{"formula": "Y₂RuNiZn", "sg": "Imm2", "xc": "HSE06", "lowest optical phonon at the zone centre (negative if imaginary) [cm⁻¹]": 88.11}
{"formula": "3R-molybdenum(IV) selenide", "case": "+1.5% axial strain along [1-100] at fixed cross-section", "xc": "HSE06+D3", "lowest optical phonon at the zone centre (negative if imaginary) [cm⁻¹]": 176.1}